formula & space group & method & result \\
\hline
FeTiTe & F-43m & DFT-r2SCAN & elastic constant (C11) 301 GPa; elastic constant (C12) 85.3 GPa; elastic constant (C44) 69.7 GPa \\
CrNi15Al4 & P4/mmm & DFT-r2SCAN & site moments (Cr) -2.29 μB \\
Rb2LiLaCl6 & Fm-3m & DFT-r2SCAN & r2SCAN gap without the coupling 5.26 eV \\
Tl4U3PuSe8 & R-3m & r2SCAN+rVV10 & sizes of spin moments (with spin-orbit coupling, U) 2.42 μB; sizes of spin moments (with spin-orbit coupling, Pu) 4.76 μB; net spin moment (with spin-orbit coupling) 7.75 μB per formula unit \\